Simulation summary

Task: estimate the DFT (LDA) result for the (001) surface of CrB-type NiB (t$_{film}$ = 7.4 Å) (remark: doubtful: it includes the strain energy of another functional's geometry).
Answer: γ$_{surf}$ 3.02 J m-2

Q: What does PET-OMat-S (machine-learned potential) give for the (11-20) surface of CuCrS2 in R3m (3.5 Å film)?
A: The γ$_{surf}$ is 0.41 J m-2.

Task: estimate the DFT-PBE result for the (110) surface of RuIr in P4/mmm (t$_{film}$ = 3.8 Å).
Answer: γ$_{surf}$ 2.99 J m-2

Q: What does PET-OMAD-S (machine-learned potential) give for the (010) surface of ordered Hf$_{0.5}$Ti$_{0.5}$Si$_{2}$ in Amm2 (t$_{film}$ = 7.2 Å)?
A: The γ$_{surf}$ is 2.02 J m-2.

Task: estimate the DFT-PBE result for the (110) surface of Cu in Fm$\bar{3}$m (t$_{film}$ = 6.3 Å) (remark: doubtful: it includes the strain energy of another functional's geometry).
Answer: γ$_{surf}$ 1.50 J m-2
In experiments on Cu (Fm-3m), the mean surface energy is 1.65 J/m² (solid-vapour).

Task: estimate the DFT-PBE result for the (110) surface of ferroelectric NaNO$_{2}$ (t$_{film}$ = 8.9 Å).
Answer: γ$_{surf}$ 0.16 J m-2

Q: What does optB88-vdW give for the (001) surface of W$_{5}$Mo$_{2}$ in C2/m (t$_{film}$ = 10.5 Å) (remark: doubtful: it includes the strain energy of another functional's geometry)?
A: The γ$_{surf}$ is 3.62 J m-2.

Task: estimate the PET-MAD-S 1.6 (machine-learned potential) result for the (11$\bar{2}$0) surface of Zn$_{4}$SSe$_{2}$Te in P3m1 (t$_{film}$ = 6.1 Å).
Answer: γ$_{surf}$ 0.36 J m-2

Task: estimate the DFT-PBE result for the (110) surface of ordered In$_{0.5}$Al$_{0.5}$N in I$\bar{4}$2d (t$_{film}$ = 10.1 Å).
Answer: γ$_{surf}$ 1.71 J m-2

Q: What does DFT-PBEsol give for the (010) surface of ordered Hf$_{0.5}$Zr$_{0.5}$O$_{2}$ in P2$_{1}$/c (t$_{film}$ = 4.8 Å)?
A: The γ$_{surf}$ is 1.24 J m-2.

Task: estimate the DFT-r2SCAN result for the ordered CdS<sub>0.25</sub>Se<sub>0.25</sub>Te<sub>0.5</sub>(11-20) surface in R3m, rhombohedral (d<sub>slab</sub> = 8.8 Å).
Answer: γ$_{surf}$ 0.26 J m-2

Task: estimate the revPBE result for the (100) surface of HfNi2Si2 in I4/mmm (5.6 Å film).
Answer: γ$_{surf}$ 2.23 J m-2

Q: What does DFT-PBEsol give for the (001) surface of Ti2NbN3 in I4/mmm (6.4 Å film)?
A: The γ$_{surf}$ is 1.59 J m-2.

Task: estimate the DFT-r2SCAN result for the (010) surface of TiNbGe4 in Amm2 (3.7 Å film) (remark: doubtful: it includes the strain energy of another functional's geometry).
Answer: γ$_{surf}$ 1.56 J m-2

Q: What does PBE+rVV10L give for the (010) surface of Hf$_{2}$TiCN$_{2}$ in Imm2 (t$_{film}$ = 6.8 Å) (remark: doubtful: it includes the strain energy of another functional's geometry)?
A: The γ$_{surf}$ is 1.81 J m-2.

Task: estimate the DFT-PBEsol result for the (10$\bar{1}$0) surface of NiAs-type BiNi in P6$_{3}$/mmc (t$_{film}$ = 14.2 Å).
Answer: γ$_{surf}$ 0.86 J m-2